At the PET-OMat-S (machine-learned potential) level, GaAl3N4 in P3m1 (at 20 GPa) shows a mean lattice thermal conductivity at 300 K of 184.4 W/(m K), a lattice thermal conductivity across the c axis at 300 K of 228.2 W/(m K), a lattice thermal conductivity along the c axis at 300 K of 96.84 W/(m K) and a mean lattice thermal conductivity at 300 K with a single isotope of each element of 194.0 W/(m K).

According to MACE-MPA-0 (machine-learned potential), CaMgTi<sub>4</sub>O<sub>8</sub> in Amm2, no. 38 has a bulk modulus of 188 GPa.

At the r²SCAN level, BaCaBiTaO<sub>6</sub> in Cm, no. 8 shows a volume of 14.9 Å³ per atom.

According to PBEsol+SOC, YZnIn<sub>5</sub> in P4/mmm, no. 123 has a density of states within about 0.2 eV of the Fermi level of 0.415 states/eV per atom.

At the MACE-MPA-0 (machine-learned potential) level, VAl<sub>2</sub>W<sub>3</sub> in P4/mmm, no. 123 shows a shear modulus (Hill average) of 63.78 GPa, a Young's modulus (Hill average) of 174.8 GPa, an elastic constant C11 of 251.1 GPa, an elastic constant C12 of 207.6 GPa, an elastic constant C13 of 187.1 GPa and an elastic constant C33 of 369.7 GPa.

According to PBEsol, Mn<sub>6</sub>N in P-31m, no. 162 (+1.6% isotropic strain within the (0001) plane) has a lowest optical phonon at the zone centre (negative if imaginary) of 184.1 cm⁻¹.

At the PBEsol+DMFT level, Sc<sub>3</sub>PdNi<sub>2</sub> in P4/mmm, no. 123 shows a largest lasting moment of a d shell in the paramagnet of 0.062 μB, a largest instantaneous moment of a d shell of 1.009 μB and a mass enhancement of the quasiparticles of 1.116.

According to PBEsol, TaCuAl in Imma, no. 74 has a density of states within about 0.2 eV of the Fermi level of 0.517 states/eV per atom, a shear modulus (Hill average) of 115.2 GPa, a Young's modulus (Hill average) of 286.0 GPa, a Drude plasma energy (mean over directions) of 3.591 eV, a resistivity times mean free path, ρλ (mean over directions) of 15.69 10⁻¹⁶ Ω m² and a Poisson's ratio (Hill average) of 0.241.